formula  symmetry  functional  formation energy from the elements [eV/atom]
CuBO2  No. 122  r²SCAN  -1.60